At the HSE06 level, La4Sc [I4/mmm] shows a calculated energy band gap of 0.00 eV.